First-principles data

Q: What does r²SCAN with semicore states give for a Ga atom (bonded to 4 O at 1.77 to 1.87 Å) in amorphous Ga2O3 (undefected host, quenched structure no. 4) (remark: such values missed their lab check; a learned potential made the glass)?
A: The quadrupole coupling C_Q of ⁷¹Ga is -28.2 MHz.